Calculations on Nb2S [C2/m, #12] with DFT-r2SCAN yield a mean Bader basin volume (Nb) of 15.9 Å³ and a mean Bader basin volume (S) of 21.2 Å³.
Calculations on K3MnBrF6 [P4/mbm] with r2SCAN+U yield a mean Bader basin volume (K) of 20.7 Å³, a mean Bader basin volume (Mn) of 6.2 Å³, a mean Bader basin volume (Br) of 39.3 Å³ and a mean Bader basin volume (F) of 16.4 Å³.
With r2SCAN+rVV10, we obtain for PdPt3Te8 [C2/m, #12] a mean Bader basin volume (Pd) of 18.5 Å³, a mean Bader basin volume (Pt) of 21.0 Å³ and a mean Bader basin volume (Te) of 27.0 Å³.
With DFT-r2SCAN, we obtain for Ag2Au5Zn4 [P-1] a mean Bader basin volume (Ag) of 16.8 Å³, a mean Bader basin volume (Au) of 21.4 Å³ and a mean Bader basin volume (Zn) of 12.5 Å³.
With DFT-r2SCAN, we obtain for Hf6MnPt2 [Amm2, #38] a mean Bader basin volume (Hf) of 16.3 Å³, a mean Bader basin volume (Mn) of 20.0 Å³ and a mean Bader basin volume (Pt) of 27.2 Å³.
With DFT-r2SCAN, we obtain for CaYRh2In4 [Amm2] a mean Bader basin volume (Ca) of 14.0 Å³, a mean Bader basin volume (Y) of 17.0 Å³, a mean Bader basin volume (Rh) of 24.0 Å³ and a mean Bader basin volume (In) of 23.9 Å³.
Calculations on Y4Mg3Ru [P4/mmm, #123] with DFT-r2SCAN yield a mean Bader basin volume (Y) of 21.1 Å³, a mean Bader basin volume (Mg) of 29.2 Å³ and a mean Bader basin volume (Ru) of 33.4 Å³.
Calculations on YbCo3 [R-3m, #166] with DFT-r2SCAN yield a mean Bader basin volume (Yb) of 14.6 Å³ and a mean Bader basin volume (Co) of 14.2 Å³.